Sr2Cu2ZrS5 (C2/m) by DFT-r2SCAN => lattice thermal conductivity along a at 300 K by the Boltzmann equation in r2SCAN 1.39 W/(m K), lattice thermal conductivity along b at 300 K by the Boltzmann equation in r2SCAN 3.04 W/(m K), lattice thermal conductivity along c at 300 K by the Boltzmann equation in r2SCAN 1.27 W/(m K), free path beyond which half of the heat is carried at 300 K by the Boltzmann equation in r2SCAN 11.6 nm, mean lattice thermal conductivity with one isotope of each element at 300 K by the Boltzmann equation in r2SCAN 1.89 W/(m K), share of the heat-carrying phonons' scattering that is by four-phonon collisions at 300 K by the Boltzmann equation in r2SCAN 13.1 %
monoclinic Ca2CdSe3 (Cc) by r²SCAN+rVV10 => lattice thermal conductivity along a at 300 K by the Boltzmann equation in r2SCAN 1.82 W/(m K), lattice thermal conductivity along b at 300 K by the Boltzmann equation in r2SCAN 1.56 W/(m K), lattice thermal conductivity along c at 300 K by the Boltzmann equation in r2SCAN 1.90 W/(m K), free path beyond which half of the heat is carried at 300 K by the Boltzmann equation in r2SCAN 11.2 nm, mean lattice thermal conductivity with one isotope of each element at 300 K by the Boltzmann equation in r2SCAN 1.77 W/(m K), share of the heat-carrying phonons' scattering that is by four-phonon collisions at 300 K by the Boltzmann equation in r2SCAN 16.0 %